Calculated properties

rock-salt YSe [Fm-3m], -1.2% biaxial strain in the (001) plane by r2SCAN → density of states within about 0.2 eV of the Fermi level 0.476 states/eV per atom, mean Fermi velocity 8.694 10⁵ m/s, energy relative to the unstrained cell 5.004 meV/atom, mean in-plane stress, positive in tension -2.872 GPa
ZrCrN2 [P-6] by SevenNet-l3i5 (machine-learned potential) → formation energy -0.63 eV per atom
Sn3GeSi2N8 [Pm, #6], -2.4% biaxial strain in the (001) plane by PBE+D3 (remark: doubtful) → hole mass (harmonic mean over directions) 1.647 m_e
HfSn2SiO8 [Pmmm, #47], +1% biaxial strain in the (001) plane by PBE → electron effective mass 0.27 electron masses
AuAlO2 [P3m1, #156] by PBE+U+D3(BJ) → mean Fermi velocity 1.463 10⁵ m/s
Ti3Se4Te2, 2D form by PET-MAD-S 1.6 (machine-learned potential) (remark: doubtful: it includes the strain energy of another functional's geometry) → formation energy -1.14 eV per atom
gray As [R-3m] by vdW-DF-C09 → highest zone-centre vibration of the computed cell 236.1 cm⁻¹
W [Im-3m, #229] by AM05 → elastic constant C44 158.0 GPa; vs experiment: C44 = 152.7 GPa (single crystal, 293 K, ultrasonic)
rutile-type RuO2 by PBE (remark: without LO-TO splitting) → highest zone-center phonon 693 cm⁻¹; vs experiment: highest zone-centre phonon = 716 cm⁻¹ (rutile, single crystal, B2g, highest of Raman-active modes only, Raman scattering)
AgS [C2/c], -1.6% biaxial strain in the (001) plane by PBEsol → density of states within about 0.2 eV of the Fermi level 0.363 states/eV per atom, mean Fermi velocity 5.918 10⁵ m/s, energy relative to the unstrained cell 2.018 meV/atom, mean in-plane stress, positive in tension -0.990 GPa
TiVO3 [R3c, #161], -0.8% biaxial strain in the (11-20) plane by PBE → largest spin moment on one atom 2.062 μB, energy relative to the unstrained cell 1.302 meV/atom, mean in-plane stress, positive in tension -2.177 GPa
GeSb2SeTe3 [R3m, #160], +1.6% biaxial strain in the (0001) plane by rev-vdW-DF2 → strain normal to the (0001) plane -1.812 %
ZnHgSSe [R3m, #160], +2% uniaxial strain along [11-20] by HSE06@PBE → calculated smallest direct gap 1.163 eV
Ti2SiGe [Pmmm], -1.2% biaxial strain in the (100) plane by PBE → volume 15.2 Å³ per atom
Rb2Ni2Ta4O13 [C2/m, #12] by PBE+U → largest spin moment on one atom 1.800 μB
Li2CuP [Fm-3m, #225] by PBE → formation energy -0.31 eV per atom